{"formula": "In4GaPAs4", "sg": "I-4m2", "xc": "AM05", "bulk modulus [GPa]": 58}
{"formula": "CrZrO3", "sg": "Pnma", "xc": "BLYP", "remark": "not the ground state", "calculated gap between filled and empty levels [eV]": 0.140}
{"formula": "perovskite BaZrS3", "xc": "SevenNet-0 (machine-learned potential)", "formation energy [eV/atom]": -1.82}
{"formula": "SnMoS2Se2", "sg": "P3m1", "xc": "optB88-vdW", "density of states within about 0.4 eV of the Fermi level [states/eV per atom]": 0.212}
{"formula": "A-type Sc2O3", "case": "(0001) slab, 16.6 Å film", "xc": "PBE", "ionization energy [eV]": 6.87}
{"formula": "La1 Na1 O2", "sg": "R-3m, #166", "case": "(11-20) slab, 7.3 Å film", "xc": "PBE+D3", "electron affinity [eV]": 0.58}
{"formula": "Ge1 Mg1 N1 Sb1", "sg": "P3m1, #156", "xc": "PBE", "density of states within about 0.4 eV of the Fermi level [states/eV per atom]": 0.080}
{"formula": "Mg1 Pb1 Se1 Te1", "sg": "R3m, #160", "case": "(11-20) slab, 8.5 Å film", "xc": "PBE", "mean distance to the nearest neighbour [Å]": 2.710, "distance between the film's outermost nuclei [Å]": 7.491, "shortest distance between two atoms [Å]": 2.560}
{"formula": "Ba2ZrSnO6", "sg": "Fm-3m", "xc": "rigid-ion Morse (force field)", "shear modulus (Hill average) [GPa]": 96.31, "Young's modulus (Hill average) [GPa]": 242.0, "energy of mixing from BaZrO3 and BaSnO3 in the Pm-3m structure [meV/atom]": -0.746, "Poisson's ratio (Hill average)": 0.256, "longitudinal speed of sound in a polycrystal [km/s]": 6.625, "transverse speed of sound in a polycrystal [km/s]": 3.792}
{"formula": "M'-YTaO4", "sg": "P2/c, #13", "case": "Lu_Y, 1 in 4", "xc": "PET-OMat-S (machine-learned potential)", "substitution energy [eV]": -0.06}
{"formula": "Be4 Ti1 V1", "sg": "F-43m, #216", "case": "neutral Vac_Ti, 24-atom cell, from the pure elements", "xc": "revPBE", "remark": "doubtful: it includes the strain energy of another functional's geometry", "formation energy [eV]": 3.18}
{"formula": "F3 La2 N3 Y2", "sg": "Pm, #6", "xc": "SevenNet-l3i5 (machine-learned potential)", "bulk modulus [GPa]": 85}
{"formula": "thortveitite-type In2Ge2O7", "sg": "C2/m, #12", "case": "(110) slab, 5.3 Å film", "xc": "PBE", "surface energy [J/m2]": 0.80}
{"formula": "Ga2TeSe", "sg": "Cm", "case": "neutral Te vacancy (site 1 of 3), 36-atom cell, from the pure elements", "xc": "SCAN", "remark": "doubtful: it includes the strain energy of another functional's geometry", "formation energy [eV]": 2.25}
{"formula": "Hf3 S4 Se2", "case": "two-dimensional (2D) nanosheet", "xc": "PBE", "remark": "doubtful: it includes the strain energy of another functional's geometry", "energy of mixing from HfSe2 and HfS2 as such sheets [meV/atom]": -0.491}
{"formula": "InAlSe3", "sg": "R32", "xc": "MACE-MPA-0 (machine-learned potential)", "bulk modulus [GPa]": 61}